{"formula": "a-InGaZnO4 (cooling rate 3 K/ps)", "case": "O atom (bonded to 2 In and 1 Zn; 3.36 Å from the defect) at an O vacancy holding one H (charge +1; as H on metal; the missing O was bonded to 1 In, 1 Ga and 2 Zn; nearest metals Zn at 1.8 Å, In at 2.2 Å, Zn at 2.3 Å, Zn at 3.0 Å and Ga at 3.1 Å)", "xc": "r2SCAN", "remark": "such values missed their lab check; a learned potential made the glass", "quadrupole coupling C_Q of ¹⁷O [MHz]": 4.35, "field-gradient asymmetry η": 0.47}